Calculated properties

Calculations on cubic SrTiO3 (Pm-3m) with W on 6.25% of the Ti sites (1.0×10²¹ cm⁻³) (periodic array of neutral dopants, at the undoped r2SCAN lattice, no spin-orbit coupling) with TASK on r2SCAN geometries (remark: not checked against measurements) yield an energy of the lowest split conduction-band-edge level in the doped crystal relative to the undoped edge of -0.038 eV, a spectral weight of the lowest sublevel of the split CBM of 79 %, a doping-induced energy shift of the second level from the bottom of the split CB edge manifold of 0.190 eV and a spectral weight of the second-lowest level of the split conduction band edge of 18 %.
Calculations on 4H-SiC (P63mc) with V on 2.78% of the C sites (1.3×10²¹ cm⁻³) (periodic array of neutral dopants, site beside 4 Si (hexagonal), at the undoped r2SCAN lattice, site symmetry m, no spin-orbit coupling) with TASK on r2SCAN geometries (remark: not checked against measurements; another form is close in energy, and other methods may prefer it) yield a doping-induced shift of the lowest sublevel of the split conduction band edge (majority spin) of -0.166 eV, a spectral weight of the lowest sublevel of the split conduction band edge (majority spin) of 66 %, a doping-induced shift of the second-lowest sublevel of the split conduction band edge (majority spin) of 0.291 eV and a SW of the second-lowest conduction-band-edge sublevel, majority spin of 15 %.
Calculations on heavily doped Si (Fd-3m) with Se substituting for 0.781% of the host atoms (3.9×10²⁰ cm⁻³) (neutral dopants arranged periodically, fixed undoped r2SCAN cell, without spin-orbit interaction) with r²SCAN (remark: not checked against measurements; its carriers are neither clearly free nor bound; the conduction band edge is ill-defined) yield an energy of the lowest split conduction-band-edge level in the doped crystal relative to the undoped edge of -0.170 eV, a spectral weight of the lowest sublevel of the split CBM of 55 %, a doping-induced energy shift of the second level from the bottom of the split CB edge manifold of 0.056 eV, a spectral weight of the second-lowest level of the split conduction band edge of 25 %, an energy shift due to doping of the third-lowest-lying level of the split conduction band bottom of 0.229 eV and a spectral weight of the third-lowest CBM-derived level of 18 %.
Calculations on GaP:Se (F-43m, [Se] = 1.5×10²¹ cm⁻³, 6.25% of the P sublattice) (neutral dopants arranged periodically, fixed undoped r2SCAN cell, without spin-orbit interaction) with LAK on r2SCAN geometries (remark: not checked against measurements) yield an energy of the lowest split conduction-band-edge level in the doped crystal relative to the undoped edge of -0.112 eV, a spectral weight of the lowest sublevel of the split CBM of 83 %, a doping-induced energy shift of the second level from the bottom of the split CB edge manifold of 0.255 eV and a spectral weight of the second-lowest level of the split conduction band edge of 14 %.
With r²SCAN, we obtain for 3C-SiC (F-43m) with Mn on 3.12% of the Si sites (1.5×10²¹ cm⁻³) (periodic array of neutral dopants, at the undoped r2SCAN lattice, no spin-orbit coupling) (remark: not checked against measurements; the conduction band edge is ill-defined) a doping-induced shift of the lowest sublevel of the split conduction band edge (majority spin) of -0.371 eV, a spectral weight of the lowest sublevel of the split conduction band edge (majority spin) of 36 %, a doping-induced shift of the second-lowest sublevel of the split conduction band edge (majority spin) of 0.422 eV and a SW of the second-lowest conduction-band-edge sublevel, majority spin of 59 %.
With LAK on r2SCAN geometries, we obtain for cubic BN (F-43m) with a 6.25% O fraction on the N sublattice (5.3×10²¹ cm⁻³) (neutral dopants arranged periodically, fixed undoped r2SCAN cell, without spin-orbit interaction) (remark: not checked against measurements) an energy of the lowest split conduction-band-edge level in the doped crystal relative to the undoped edge of -1.173 eV, a spectral weight of the lowest sublevel of the split CBM of 31 %, a doping-induced energy shift of the second level from the bottom of the split CB edge manifold of 0.216 eV and a spectral weight of the second-lowest level of the split conduction band edge of 66 %.
Calculations on Sn-doped AlN (P63mc, 6.25% of Al sites substituted, 3.0×10²¹ cm⁻³) (neutral dopants arranged periodically, fixed undoped r2SCAN cell, without spin-orbit interaction) with TASK on r2SCAN geometries (remark: not checked against measurements; its carriers are neither clearly free nor bound; the conduction band edge is ill-defined) yield a shift upon doping of the lowest component of the split minority-spin CBM of -1.484 eV, a spectral weight of the lowest level of the split conduction band edge (minority spin) of 46 %, a change in energy with doping of the next-to-lowest level split from the bottom of the conduction band, for minority spin of 0.347 eV, a spectral weight of the second-lowest minority-spin level derived from the conduction-band edge of 40 %, a minority-spin shift of the third-lowest conduction-band-edge sublevel upon doping of 1.119 eV and a third-lowest split CB-edge level spectral weight, minority spin of 8 %.
With HSE06 on r2SCAN geometries, we obtain for heavily doped Ge (Fd-3m) with S substituting for 1.56% of the host atoms (6.8×10²⁰ cm⁻³) (neutral dopants on a regular lattice, r2SCAN cell of the dopant-free crystal, SOC off, L valley used for the CBM) (remark: not checked against measurements; its carriers are neither clearly free nor bound; the conduction band edge is ill-defined) an energy of the lowest split conduction-band-edge level in the doped crystal relative to the undoped edge of -0.859 eV, a spectral weight of the lowest sublevel of the split CBM of 12 %, a doping-induced energy shift of the second level from the bottom of the split CB edge manifold of -0.056 eV and a spectral weight of the second-lowest level of the split conduction band edge of 80 %.
With TASK on r2SCAN geometries, we obtain for Ti-doped 4H-SiC (P6₃mc, 3.0×10²¹ cm⁻³, 6.25% of Si sites substituted) (r2SCAN cell dimensions of the dopant-free crystal, periodic neutral dopants, k site 4-fold coordinated by C, local point group 3m, spin-orbit effects excluded) (remark: not checked against measurements; another form is close in energy, and other methods may prefer it) an energy of the lowest split conduction-band-edge level in the doped crystal relative to the undoped edge of -0.134 eV, a spectral weight of the lowest sublevel of the split CBM of 50 %, a doping-induced energy shift of the second level from the bottom of the split CB edge manifold of -0.052 eV, a spectral weight of the second-lowest level of the split conduction band edge of 23 %, an energy shift due to doping of the third-lowest-lying level of the split conduction band bottom of 0.256 eV and a spectral weight of the third-lowest CBM-derived level of 11 %.
Calculations on heavily doped Si (Fd-3m) with O substituting for 1.56% of the host atoms (7.7×10²⁰ cm⁻³) (ordered neutral dopants, lattice constants fixed at pristine r2SCAN values, dopant site symmetry mm2, SOC neglected) with TASK on r2SCAN geometries (remark: not checked against measurements) yield an energy of the lowest split conduction-band-edge level in the doped crystal relative to the undoped edge of 0.018 eV, a spectral weight of the lowest sublevel of the split CBM of 81 %, a doping-induced energy shift of the second level from the bottom of the split CB edge manifold of 0.150 eV and a spectral weight of the second-lowest level of the split conduction band edge of 13 %.